Computed values

We ran DFT-r2SCAN on the 17 O atoms (those within 4 Å of the defect) at an O vacancy holding two H (charge 0; as two H on metals; the missing O was bonded to 2 In and 2 Zn; nearest metals Zn at 2.1 Å, Zn at 2.1 Å, In at 2.2 Å, In at 2.8 Å and Zn at 3.2 Å) in a-InZnO (In:Zn = 1:5) (remark: not checked against measurements; a learned potential made the glass) and found that its initial-state contribution to the mean oxygen 1s binding-energy shift from the same atoms in the absence of the defect is -0.05 eV.

When the 22 O atoms (those within 4 Å of the defect) at an O vacancy with one H 4.4 Å away (charge +1; as H on metal; the missing O was bonded to 1 In and 2 Ga; the metals nearest to the vacant site are Ga at 2.1 Å, Ga at 2.5 Å, In at 2.7 Å, In at 3.1 Å and Ga at 3.2 Å) in amorphous In-Ga oxide (In:Ga = 2:1) is calculated with DFT-r2SCAN (remark: not checked against measurements; a learned potential made the glass; without the cell's charged background, about 0.2 eV higher per unit of positive charge), the initial-state contribution to the mean oxygen 1s binding-energy shift from the same atoms in the absence of the defect is 0.17 eV.